| Compound | System | Method | Shortest Ta–O bond length, q = +2 [Å] | off-centre displacement of the Ta atom at charge +2 [Å] | Shortest Ta–O bond length, q = +1 [Å] | off-centre displacement of the Ta atom at charge +1 [Å] | Shortest Ta–O bond length, q = 0 [Å] | off-centre displacement of the Ta atom at charge 0 [Å] |
|---|---|---|---|---|---|---|---|---|
| magnesium aluminate spinel | Ta at the Al position | DD-RSH-CAM | 1.96 | 0.00 | 1.98 | 0.00 | 2.08 | 0.00 |